r2SCAN+rVV10 gives an isolated GaN(0001) slab of 10 cation planes built from the P6_3mc wurtzite phase (2×2 supercell of area 35 Å², with 1 N³⁻ transferred across the film from its negative to its positive face) (remark: not checked against measurements) an eff. coordination no., cation layer 1 from the positive-polarization side of 3.7, an eff. coordination no., cation layer 2 from the positive-polarization side of 4.0, an eff. coordination no., cation layer 3 from the positive-polarization side of 4.0, an eff. coordination no., cation layer 4 from the positive-polarization side of 4.0, an eff. coordination no., cation layer 5 from the positive-polarization side of 4.0 and an eff. coordination no., cation layer 6 from the positive-polarization side of 4.0. r2SCAN+rVV10 gives an isolated slab with 5 metal-atom layers built from bulk P42/nmc HfO2 in the (101) orientation (top and bottom surfaces each with 4 additional O bonded as peroxide per 45 Å² in-plane cell, indices in the 3.6 × 3.6 × 5.2 Å basis) (remark: not checked against measurements; it may have no barrier to the lower form; only metastable) a CN_eff (cation layer 1 from the surface, two-face average) of 7.2, a CN_eff (cation layer 2 from the surface, two-face average) of 6.6 and a CN_eff (cation layer 3 from the surface, two-face average) of 6.8.